Simulation summary

Task: estimate the r²SCAN+rVV10 result for FeMo2 (P-3m1) (42% unlike-species pairs, P-3m1 ordering) (remark: doubtful: it includes the strain energy of another functional's geometry).
Answer: energy relative to the P-3m1 ordering with 50% unlike pairs 9.536 meV atom⁻¹